Calculated properties

Within r2SCAN meta-GGA, Sc5Mg4Co2 (No. 55) is found to have a ΔE_f of -0.1 eV/atom.